MgY2SiO6 (#14) | r2SCAN0 | formation energy -3.52 eV per atom
CuMn15Se15I (Cm) | HSE06 hybrid DFT | calculated density 4.39 g cm⁻³ | energy above the convex hull of competing phases 26 meV/atom